Computed values

At the r2SCAN level, the (110) orthorhombic Bi6Cr2O15 surface (Ccc2) (O-terminated, with Cr, O, O, O, Bi, O and Bi beneath) shows a surface energy γ of 0.31 J/m2.
According to r2SCAN, the (112) tetragonal SrPdF4 surface (I4/mcm) (F-terminated, with 2 F beneath) has a surface energy γ of 0.70 J/m2.
According to r²SCAN+rVV10, the (100) orthorhombic BaLa2Te4 surface (Cmcm) (BaLa2Te4-terminated, with BaLa2Te4 beneath) has a surface energy γ of 0.72 J/m2.
At the r2SCAN level, the (110) tetragonal Sc2MgSi2 surface (P4/mbm) (terminated by half a plane of Mg, with Sc beneath) shows a surface energy γ of 1.55 J/m2.
At the r2SCAN level, the (11-23) surface of ilmenite-type ZnSiO3 (R-3) (ending in Zn over 2 O) shows a surface energy γ of 1.09 J/m2.
According to r2SCAN, the (0001) surface of SrZr(BO3)2 (R-3) (ending in half a plane of Sr over BO3) has a surface energy γ of 0.87 J/m2.
At the r²SCAN+rVV10 level, the (010) surface of BaAu2SiTe4 (I222) (ending in 2 Te over BaAu2Si) shows a surface energy γ of 0.29 J/m2.
According to r2SCAN, the (0001) trigonal Tl4V2O7 surface (P-3m1) (Tl-terminated, with 3 O beneath) has a surface energy γ of 0.21 J/m2.
According to r2SCAN, the (112) scheelite ScVO4 surface (O-terminated, with 2 O beneath) has a surface energy γ of 0.91 J/m2.
At the r2SCAN level, the (001) monoclinic Ba(BF4)2 surface (C2/m) (terminated by 2 F, with B beneath) shows a surface energy γ of 0.27 J/m2.
At the r2SCAN level, the (111) antiperovskite Mn3SnN surface (terminated by half a plane of N, with Mn3Sn beneath) shows a surface energy γ of 1.13 J/m2.
According to r2SCAN, the (001) tetragonal NiRhP surface (P4/nmm) (Rh-terminated, with P beneath) has a surface energy γ of 2.08 J/m2.
According to r2SCAN, the (110) orthorhombic Lu2Ni3B6 surface (Cmmm) (terminated by 2 B, with Lu beneath) has a surface energy γ of 2.72 J/m2.
According to r2SCAN, the (11-2) surface of CaCr(PO4)2 (C2/m) (ending in O over O) has a surface energy γ of 0.75 J/m2.
According to r²SCAN+rVV10, the (100) monoclinic HgSn3SbP surface (P21/m) (Sn-terminated, with Hg beneath) has a surface energy γ of 0.45 J/m2.
According to r2SCAN, the (100) cubic BaPtGe surface (P213) (Pt-terminated, with Ba beneath) has a surface energy γ of 0.95 J/m2.
At the r²SCAN+rVV10 level, the (130) orthorhombic BaYAgSe3 surface (Cmcm) (Ag-terminated, with BaSe beneath) shows a surface energy γ of 0.59 J/m2.
At the r2SCAN level, the (111) orthorhombic Y3In5 surface (Cmcm) (Y-terminated, with Y and 2 In beneath) shows a surface energy γ of 0.90 J/m2.
According to r2SCAN, the (31-1) surface of V2W5 (C2/m) (ending in V2W5 over V2W5) has a surface energy γ of 3.42 J/m2.
According to r2SCAN, the (111) monoclinic Sr3PdIrO6 surface (C2/c) (Sr-terminated, with Sr and 2 O beneath) has a surface energy γ of 0.95 J/m2.
At the r2SCAN level, the (111) Cr3Si-type Mo3Sn surface (terminated by half a plane of Mo, with Sn beneath) shows a surface energy γ of 2.49 J/m2.
At the r²SCAN+rVV10 level, the (001) surface of Mg(H2SO4)2(HSO4)2 (P21/c) (ending in O over HO (out of HO2), H (out of HO2), O, O, half a plane of S, HO, 2 O (out of HO2), O (out of HO2) and Mg) shows a surface energy γ of 0.42 J/m2.
At the r2SCAN level, the (001) orthorhombic Y3Au surface (Pnma) (Au-terminated, with Y beneath) shows a surface energy γ of 1.19 J/m2.
According to r2SCAN, the (111) surface of Y3Pd5 (Cmcm) (ending in Pd over YPd) has a surface energy γ of 1.26 J/m2.